* NiSnO3 [R-3]: r2SCAN+U and HSE06 static relative permittivity 10.0 [experiment: NiSnO3 (phase not stated): static permittivity = 10 (ceramic, 293 K, at 1 MHz, high dielectric loss)]